DFT results

P63/mmc BN (0001)/P4/nmm BiOI (001) junction
functional: r²SCAN+rVV10 with HSE06 band edges
conduction offset (film less substrate): 3.85 eV

monoclinic BaGa2Ge2O8 in No. 14, lanthanum substituting for barium, defect formation energy minimized over growth conditions
functional: r²SCAN with HSE06 band edges
remark: further charges may be stable
formation energy with Fermi level at valence band top (charge +1): -2.81 eV

rhombohedral ZnInGaO4 in No. 160, silicon substituting for gallium
functional: r²SCAN with HSE06 band edges
remark: further charges may be stable
transition level above valence band (+1/0): 2.98 eV

orthorhombic CuAuIn2S4 in No. 42, copper-on-indium antisite defect
functional: DFT-HSE06
remark: further charges may be stable
transition level above valence band (-1/-2): 0.93 eV
transition level below conduction band (-1/-2): 0.82 eV

trigonal ScMgAu2Al2 in No. 164, Mössbauer hyperfine parameters of 197Au
functional: DFT-r2SCAN
quadrupole splitting (Au): 3.22 mm/s
field gradient Vzz (Au): 30.3 ×10²¹ V/m²
field gradient's asymmetry (Au): 0.00

2H-MoS2, defect pair of rhenium substituting for molybdenum and nitrogen substituting for sulfur
functional: DFT-HSE06
remark: the donor level of Re_Mo is probably too deep
binding energy (positive if they attract) (Fermi level at the valence band's top): 0.29 eV
binding energy (positive if they attract) (Fermi level at the conduction band's bottom): 0.16 eV

CsPuAu2Sb2 in P-3m1, 197Au Mössbauer spectrum
functional: r²SCAN+rVV10
quadrupole splitting (Au): 3.93 mm/s
field gradient Vzz (Au): 37.0 ×10²¹ V/m²
field gradient's asymmetry (Au): 0.02

orthorhombic Sr2PdPtSn4 in No. 38
functional: DFT-r2SCAN
field gradient's asymmetry (Pd): 0.30
field gradient Vzz (Pt): -9.11 ×10²¹ V/m²
field gradient's asymmetry (Pt): 0.41